Computed values

crystal  space group  method  calculated band gap [eV]
SrZn2  P4332  r2SCAN  0.00
TlBa2NbO6  P4mm  HSE06  2.69
AgY2CuTe4  P3m1  HSE06  1.38
Ac2Pt2In  C2/c  r2SCAN  0.00
Na2H2S3O10F2  P2/c  r2SCAN+rVV10  6.44
Tl5ScO4  C2/m  r2SCAN+rVV10  1.42
Mg2GeTeBr4  R-3m  HSE06  0.51
VMo2N3  P-62m  r2SCAN  0.00